| Formula | Case | Theory | Remark | Result |
|---|---|---|---|---|
| reaction Ru(cymene)(chd)* → Ru(cymene)* + chd* on Ru(0001) precovered with 0.6 cymene per nm² | 1.59 nm² cell, chd: 1,3-cyclohexadiene, cymene: p-cymene | optB88-vdW//rev-vdW-DF2 | the same calculation in rev-vdW-DF2 missed its lab check on clean surfaces' barriers; DFT didn't follow the whole path; the saddle is mainly another motion than the bond's breaking | E_TS − E_IS, with the adsorbed reactant as initial state 3.45 eV; energy of the activated complex relative to the reactant in the gas phase 1.93 eV |
| amorphous Ga₂O₃ (a-Ga₂O₃) | O atom (neighbours Ga at 1.82 Å (which has 4 O), Ga at 1.83 Å (4 O); H at 2.03 Å; 2.03 Å from the defect) with the most spin in its sphere at interstitial H (charge 0; as H on metal; nearest metals Ga at 1.8 Å, Ga at 2.2 Å, Ga at 2.6 Å, Ga at 2.8 Å and Ga at 3.4 Å) | LAK on r²SCAN geometries | a learned potential made the glass; this form is never the stable one in HSE06 | N_s↑ − N_s↓ in the atom's PAW sphere 0.008 electrons; α minus β p-electron population in the atom's PAW sphere 0.340 electrons |
| conversion of H₃PO₄ and GeH₃(OH) to H₂O and P(O)(OH)₂(OGeH₃) in an aqueous medium | undissociated solutes at 1 mol L⁻¹ in pure water, no explicit solvent molecules | ωB97M-V/SMD//B3LYP-D4 | checked against only a few measurements | Δ_rG(25 °C) -12.5 kJ/mol; reaction electronic energy -28.0 kJ/mol |
| Cl substituting for Cu at the metastable form of the Σ5 (310)[001] symmetric tilt grain boundary in θ-CuAl2 | one solute atom per 0.91 nm² | GGA-PBEsol | not checked against measurements; a lower structure may exist; the solute relaxes over 1 Å off that site | segregation energy at the most stable site, relative to a substitutional site in bulk CuAl₂ (negative = favorable segregation) -1.74 eV |
| a-InGaO (In:Ga = 3:1) | O atom (bonded to 4 In; 2.95 Å from the defect) at an O vacancy (charge +2; the missing O was bonded to 2 In and 1 Ga; nearest metals In at 2.5 Å, In at 2.6 Å, Ga at 2.9 Å, Ga at 3.1 Å and In at 3.5 Å) | LAK on r²SCAN geometries | such values missed their lab check; a learned potential made the glass | ¹⁷O quadrupole coupling constant (C_Q) 1.99 MHz |
| C2H2 adsorbed on bare CoSi2(111), ending in a Si-Co-Si trilayer | coverage 0.91 per nm², intact | r²SCAN+rVV10 | not checked against measurements | adsorption energy (negative if bound) -2.93 eV |
| the gas-phase dissociative ionization e⁻ + Mg(tBu)Cl → Mg(tBu) + Cl⁺ + 2 e⁻ | - | ωB97M-V//ωB97X-D3(BJ) | not checked against measurements | minimum energy thermochemically required for the reaction at 0 K 17.83 eV |
| a-InGaZnO₄ (cooling rate 3 K/ps) | O atom (neighbours In at 2.10 Å (which has 5 O), In at 2.14 Å (6 O), In at 2.15 Å (6 O); 2.76 Å from the defect) at an O vacancy holding one H (charge +1; as H on metal; the missing O was bonded to 2 In and 1 Ga; nearest metals Ga at 1.9 Å, In at 2.0 Å, In at 2.4 Å, Ga at 3.3 Å and Zn at 3.4 Å) | r²SCAN ΔSCF | not checked against measurements; a learned potential made the glass; without the cell's charged background, about 0.2 eV higher per unit of positive charge | O 1s XPS binding energy shift vs. the mean over O atoms in the defect-free film -0.45 eV |